Crystal	Symmetry	System	Functional	Result	observed
CoNa2GeO4	Pmn21	-	PBEsol	largest spin moment on one atom 2.490 μB	CoNa2GeO4 (phase not stated): ordered moment 3 μB (for Co, 1.2 K)
SnTiSr2O6	P4/mmm	ordered, space group P4/mmm, 33% unlike pairs	rigid-ion Morse (force field)	volume 12.8 Å³/atom	-
AgW3	P2/m	under an applied pressure of 2.5 GPa	WC	density of states within about 0.2 eV of the Fermi level 0.652 states/eV per atom	-
AgNaO	I4/mmm	ε = +2% along [001], all other strain components zero	PBE	energy relative to the unstrained cell 1.224 meV/atom; uniaxial stress, positive in tension 1.246 GPa	-